{"formula": "TaCl₅ adsorbed on amorphous Al₂O₃ with 7.2 F per nm²", "case": "coverage 0.90 per nm², intact", "xc": "RPBE-D3//r²SCAN+rVV10", "remark": "not checked against measurements; one small patch, and a learned potential made the glass; the surface is metastable, as it has a lower form; a bond of the surface opens", "E_ads (negative for stable adsorption) [eV]": -1.31}
{"formula": "unsupported (100) thin film of β-phase (C2/m) Ga₂O₃ with a thickness of 6 cation layers", "case": "indexed on a 12.2 × 3.0 × 5.8 Å cell, 2×1 cell, with 2 × (O replaced by NH) on each face per 35 Å² cell", "xc": "r²SCAN+rVV10", "remark": "not checked against measurements", "⟨M–NH⟩ bond length for surface NH shared by 3 metal centers [angstrom]": 2.00, "Bader group charge averaged over surface NH species with 3-fold cation coordination [e]": -1.05, "⟨d_M–O⟩ for surface μ_3-O [angstrom]": 1.95, "mean Bader charge q_B of μ_3-O at the surface [e]": -1.31}
{"formula": "clean W(110) surface", "case": "bis(tert-butylimido)bis(dimethylamido)molybdenum adsorbed on a full inhibitor layer of aniline (bound by aniline → C6H6N* + ½ H2; 2.0 per nm²), 1.48 nm² cell", "xc": "transition-state theory on rev-vdW-DF2//r²SCAN+rVV10", "remark": "not checked against measurements; with estimated vibrations", "activation energy for molecular desorption from the Arrhenius equation at 250 °C [eV]": 0.84, "log10 of the rate coefficient for molecular desorption in s⁻¹ at 150 °C": 9.6, "log10 of the rate coefficient for molecular desorption in s⁻¹ at 250 °C": 11.6, "log10 of the rate coefficient for molecular desorption in s⁻¹ at 350 °C": 12.9}
{"formula": "isolated slab with 6 metal-atom layers built from bulk P21/c HfO₂ in the (001) orientation", "case": "2×1 cell, bare, doped with 2 Y for Hf and 1 O vacancy per 53 Å² cell, dopants in the second cation layer", "xc": "LDA on r²SCAN+rVV10 geometries", "remark": "the same calculation in r2SCAN+rVV10 missed its lab check; includes a move of the O vacancy to the surface; the doped film is only metastable with the dopants in the middle", "dopant segregation energy E_seg referenced to the film's middle layers (negative when segregation is favoured) [eV per Y]": -0.552}
{"formula": "aqueous reaction with reactants NH₃ and Si(NH₂)₃(NHSiH₃) and products SiH₃(NH₂) and Si(NH₂)₄", "case": "undissociated molecules at 1 mol/L in pure water, no explicit solvent", "xc": "ωB97M-V/C-PCM//B3LYP-D4", "remark": "checked against only a few measurements", "free energy of reaction ΔG_r (T = 25 °C) [kJ mol⁻¹]": 11.4}
{"formula": "single gas-phase pair of neutral Co and In atoms", "case": "lowest electronic state found, relative to the separate atoms", "xc": "scalar-relativistic ωB97M-V", "remark": "not checked against measurements", "interaction energy at a separation of 2.2 Å [eV]": -0.642}
{"formula": "amorphous In-Ga-Zn oxide (In:Ga:Zn = 3:2:1)", "case": "In atom (with a share of the trapped electrons; neighbours O at 2.16, 2.18, 2.21 and 2.37 Å; nearest metal In at 2.92 Å; 2.87 Å from the defect) at interstitial H (charge -1; as a hydroxyl; nearest metals Ga at 2.4 Å, In at 2.8 Å, In at 2.9 Å, In at 3.1 Å and Ga at 3.1 Å)", "xc": "r²SCAN", "remark": "a learned potential made the glass; metals trap two of the electrons, and in HSE06 such forms are almost never as stable as charge +1; includes a lasting rearrangement of the glass", "change in s-orbital occupation in the atomic sphere relative to the same atom in the defect-free structure": 0.12}
{"formula": "post-reactive complex for RhCl₃ + SiH₄ → Rh(SiH₃)Cl₂ + HCl (silylation, gas phase)", "case": "singlet", "xc": "ωB97X-D3(BJ)", "H-Cl bond distance (bond that forms during the reaction) [angstrom]": 1.30, "Mayer bond order of the H–Cl bond formed in the reaction": 0.89}
{"formula": "Pt(111) bearing 0.9 terrace F per nm²", "case": "etch step *PtF3 + *F → PtF4(g) (the Pt is an adatom, and takes F from the terrace), 1.07 nm² cell", "xc": "r²SCAN+rVV10", "remark": "not checked against measurements; its electronic state is in doubt", "activation energy barrier [eV]": 0.61, "reverse barrier from the adsorbed products [eV]": 0.72}
{"formula": "Cl⁺ fragment ion production via e⁻ + IrHCl₂ → IrHCl + Cl⁺ + 2e⁻ in the gas phase", "xc": "CCSD(T)//ωB97X-D3(BJ)", "remark": "not checked against measurements", "thermodynamic threshold energy at 0 K [eV]": 16.68}
{"formula": "amorphous oxide with a metal composition of In:Ga:Zn = 1:2:1", "case": "O atom (neighbours Ga at 1.84 Å (which has 4 O), Ga at 1.92 Å (4 O), Zn at 2.03 Å (4 O); 2.14 Å from the defect) at an O vacancy (charge 0; the missing O was bonded to 1 In, 2 Ga and 1 Zn; nearest metals Ga at 1.6 Å, In at 1.7 Å, Ga at 2.1 Å, Zn at 2.5 Å and Zn at 3.6 Å), 1 eV broadening, energy scale calibrated to ZnO's measured peak", "xc": "r²SCAN with a full core hole", "remark": "not checked against measurements; a learned potential made the glass", "O K-edge σ_abs at peak 1 of 3 [Mb]": 0.84, "O K-edge XANES peak height (absolute cross section, 2nd of 3 peaks) [Mb]": 0.84, "O K-edge NEXAFS cross section at the 3rd of 3 maxima [Mb]": 0.55}
{"formula": "aminated m-HfO₂(001) (3.8 μ-NH₂ and 3.8 μ-OH per nm²)", "case": "butanethiol adsorbed, 1.06 nm² cell, gas at 10 Pa", "xc": "transition-state theory on HSE06-D3(BJ)//r²SCAN+rVV10", "remark": "not checked against measurements; the slab has a lower form", "log10 of the equilibrium fractional coverage of the molecular (non-dissociated) precursor state at 250 °C, ignoring its reactions": -5.2}